First-principles data

We ran LDA+SOC on an ultrathin sheet of molybdenum rhenium sulfide MoReS$_4$ (+1.6% biaxial strain in its plane) and found that its work function φ is 4.72 eV.
We ran DFT-PBE on an ultrathin sheet of molybdenum rhenium selenide MoReSe$_4$ and found that its work function φ is 4.30 eV.
When an ultrathin sheet of tungsten hafnium telluride WHfTe$_4$ is calculated with DFT-PBEsol, the work function φ is 4.51 eV.
We ran DFT-r2SCAN on an ultrathin sheet of FeMnP$_2$Se$_6$ and found that its work function φ is 5.06 eV.